DFT results

When SbSe4Te (space group P2/m, no. 10) is calculated with r2SCAN+D3(BJ), the ρ_calc is 5.828 g cm⁻³ and the avg. NN distance rNN is 2.793 Å.
When In2Rh (space group I4/mcm) is calculated with r²SCAN, the ρ_calc is 9.107 g cm⁻³, the avg. NN distance rNN is 2.760 Å, the lattice parameter a is 6.414 Å, the c lattice constant is 5.896 Å and the mean distance between the rhodium site and the 10 closest atoms is 2.797 Å.
When TaTi2W3Al2 (space group C2) is calculated with r²SCAN, the ρ_calc is 11.46 g cm⁻³, the avg. NN distance rNN is 2.569 Å, the lattice parameter a is 7.053 Å, the b is 7.120 Å, the c lattice constant is 5.092 Å and the conventional-cell β is 90.77 degrees.
When MnMoTa2 (space group Fm-3m, no. 225) is calculated with r²SCAN, the ρ_calc is 13.76 g cm⁻³, the avg. NN distance rNN is 2.719 Å, the lattice parameter a is 6.280 Å and the mean distance between the manganese site and the 8 closest atoms is 2.719 Å.
When Al2CaCu2Mg (space group P-3m1, no. 164) is calculated with r²SCAN, the ρ_calc is 3.620 g cm⁻³, the avg. NN distance rNN is 2.671 Å, the lattice parameter a is 4.304 Å, the c lattice constant is 7.016 Å and the mean distance between the copper site and the 3 closest atoms is 2.487 Å.
When Ag2CoSb8 (space group P-1, no. 2) is calculated with GGA-PBEsol, the ρ_calc is 7.832 g cm⁻³, the avg. NN distance rNN is 2.608 Å, the lattice parameter a is 5.637 Å, the b is 6.618 Å, the c lattice constant is 7.567 Å and the mean distance between the silver site and the 7 closest atoms is 2.904 Å.
We ran r²SCAN on CaSe4W (space group I41/a, no. 88) and found that its ρ_calc is 5.294 g cm⁻³, its avg. NN distance rNN is 2.450 Å, its lattice parameter a is 6.495 Å, its c lattice constant is 16.05 Å and its mean first-shell distance at the Se site is 2.325 Å.
We ran r²SCAN on GeMoO4 (space group P-421m, no. 113) and found that its ρ_calc is 6.181 g cm⁻³ and its avg. NN distance rNN is 1.920 Å.
We ran r²SCAN on In2AsSb (space group Cm) and found that its ρ_calc is 5.557 g cm⁻³ and its avg. NN distance rNN is 2.700 Å.
We ran GGA-PBEsol on La6InSe8 (space group Fm-3m) and found that its ρ_calc is 6.062 g cm⁻³, its avg. NN distance rNN is 3.002 Å, its lattice parameter a is 12.01 Å and its mean distance between the indium site and the 6 closest atoms is 3.009 Å.
When Cd5MgS5Te (space group P3m1, no. 156) is calculated with GGA-PBEsol, the ρ_calc is 4.681 g cm⁻³, the avg. NN distance rNN is 2.530 Å, the lattice parameter a is 4.184 Å, the c lattice constant is 20.46 Å and the mean distance between the magnesium site and the 4 closest atoms is 2.487 Å.
We ran GGA-PBEsol on Fe6InSi (space group P-6m2) and found that its ρ_calc is 8.233 g cm⁻³, its avg. NN distance rNN is 2.482 Å, its lattice parameter a is 5.184 Å, its c lattice constant is 4.143 Å and its mean distance between the indium site and the 12 closest atoms is 2.610 Å.